Calculated properties

Compound  Space group  System  Method  Result  measured
Mg4LaY  F-43m  -  r2SCAN meta-GGA  room-temperature resistivity 67.5 μΩ cm  -
PbGe8Si3  P3m1  +0.75% shear strain between [1-100] and [11-20]  r2SCAN meta-GGA  strain energy 0.126 meV/atom; τ_shear 0.317 GPa  -
BaSr2ZnSi2O8  P-3m1  -  PET-OMat-S+D3(BJ) (machine-learned potential)  atomic volume 13.3 Å³ per atom  -
MgHg7SSe7  P3m1  -  DFT-LDA  theoretical energy gap 0.00 eV  -
B2 VRu  Pm-3m  +3% uniaxial strain along [111]  DFT-LDA  electronic density of states near the Fermi level (within about 0.2 eV) 1.586 states/eV per atom; average vF 3.060 10⁵ m/s; strain energy 9.409 meV/atom; uniaxial stress (+ tensile, − compressive) 8.074 GPa  -
Ga2Al2PSb3  R3m  -  PET-MAD-S 1.6 (machine-learned potential)  G_VRH 30.78 GPa; E_Hill 77.60 GPa; C11 96.95 GPa; C12 33.16 GPa; C13 27.95 GPa; C33 114.7 GPa  -
Tl2PBi  I-42d  -  PET-OMAD-S (machine-learned potential)  G_VRH 13.37 GPa; E_Hill 35.93 GPa; C11 49.53 GPa; C12 33.94 GPa; C13 32.50 GPa; C33 48.46 GPa  -
MgTiN2  R-3m  -  r²SCAN+rVV10  theoretical energy gap 0.64 eV  -
kesterite-type Cu2ZnSnSe4  -  [001] axis strained uniaxially by -3%  HSE06 hybrid DFT  theoretical Eg (direct) 0.734 eV  unstrained Cu2ZnSnSe4 (kesterite, I-4): band gap 1.0 eV (approximate value)
Na2PtF6  Fm-3m  -  vdW-DF2  E_f -2.26 eV atom⁻¹  -
CaIr2O6  P-31m  -  rSCAN  theoretical energy gap 0.00 eV  -
CsHgInBr6  P312  -  r2SCAN meta-GGA  theoretical energy gap 2.74 eV  -